| Formula | Space group | Case | Functional | Remark | Result |
|---|---|---|---|---|---|
| tetragonal BaCu2P2 | I4/mmm, tetragonal | +3.6% biaxial strain parallel to (100) | PET-OMat-S (machine-learned potential) | - | strain energy per atom 18.97 meV/atom; mean in-plane stress σ∥ (positive = tensile) 4.320 GPa |
| Cd4Zn4Se7Te | P3m1 | +6.75% shear strain between [11-20] and [0001] | MACE-MPA-0+D3(BJ) (machine-learned potential) | - | strain energy per atom 3.647 meV/atom; shear stress τ 0.610 GPa |
| D022 TaPd3 | - | +1% biaxial strain parallel to (110) | SevenNet-l3i5 (machine-learned potential) | - | strain energy per atom 2.672 meV/atom; mean in-plane stress σ∥ (positive = tensile) 2.741 GPa |
| C7H5NO5 | P-1 | +1.6% biaxial strain in the (100) plane | PET-OMat-S+D3(BJ) (machine-learned potential) | - | strain energy per atom 0.219 meV/atom; mean in-plane stress σ∥ (positive = tensile) 0.211 GPa |
| trigonal In3GaSe4 | P3m1, trigonal | -2.4% [11-20] uniaxial strain | rev-vdW-DF2 | - | strain energy per atom 3.175 meV/atom; applied uniaxial stress (σ > 0 for tension) -1.476 GPa |
| Sn7S2Se2Te3 | C2/m | +3% uniaxial strain along [100] | r2SCAN | - | strain energy per atom 4.962 meV/atom; applied uniaxial stress (σ > 0 for tension) 1.799 GPa |
| monoclinic Zr3In2S6 | C2/m, monoclinic | -0.75% biaxial strain parallel to (010) | PET-OMAD-S (machine-learned potential) | - | strain energy per atom 0.753 meV/atom; mean in-plane stress σ∥ (positive = tensile) -0.712 GPa |
| hexagonal vanadium(IV) telluride | P6_3mc, hexagonal | +0.75% biaxial strain parallel to (0001) | r2SCAN+rVV10 | doubtful | strain energy per atom 0.551 meV/atom; mean in-plane stress σ∥ (positive = tensile) 0.341 GPa |
| spinel zinc gallium oxide | - | +1.6% [001] uniaxial strain | PBEsol | - | strain energy per atom 0.995 meV/atom; applied uniaxial stress (σ > 0 for tension) 2.303 GPa |
| Ta6Al7 | R-3m | -3% uniaxial strain along [11-20] | PET-OMat-S (machine-learned potential) | - | strain energy per atom 11.81 meV/atom; applied uniaxial stress (σ > 0 for tension) -7.975 GPa |
| tetragonal Au5Al | P4/mmm, tetragonal | +1.6% biaxial strain parallel to (001) | optB88-vdW | doubtful | strain energy per atom 2.828 meV/atom |
| Y2Cu2In | P4/mbm | +2.4% uniaxial strain along [110] | r2SCAN+rVV10 | doubtful | strain energy per atom 3.414 meV/atom |